DFT results

Crystal & System & Functional & Bader charge of O (average) [e] \\
\hline
Pca2₁ HfO$_{2}$ with Al on 6.25% and Nb on 6.25% of the cation sites & film orientation (001), 0% biaxial strain, Hf$_{28}$Al$_{2}$Nb$_{2}$O$_{64}$ simulation cell, one quasi-random structure & r2SCAN+rVV10 & -1.36 \\